First-principles data

1. diamond-cubic carbon, migration of the Ru interstitial, q=0, unpaired electrons: 2: RPA+ on HSE06's orbitals (remark: If the spin changes on the way, to 0 unpaired electrons, the barrier in r2SCAN could be as low as 4.01 eV; If the spin changes on the way, to 0 unpaired electrons, the barrier in HSE06 could be as low as 3.85 eV; r2SCAN's value in the smaller cell, where this and the later corrections are taken, differs from the larger cell's by 0.27 eV; The program warned of lost_moment) migration barrier (in all three dimensions) 4.34 eV
2. BaMgO2 (space group Cmcm), Al on Mg's site, in the growth that favours it most: r²SCAN with HSE06 band edges formation energy with Fermi level in mid gap -1.22 eV
3. tetragonal lanthanum oxyfluoride (space group P4/nmm), (101) facet, outermost layer OF, subsurface La: r2SCAN surface energy 0.66 J/m2
4. CsTmS2 (space group R-3m), Cs vacancy: r²SCAN+rVV10 with HSE06 band edges (remark: further charges may be stable) emission width at 300 K (electron capture at charge 0) 0.41 eV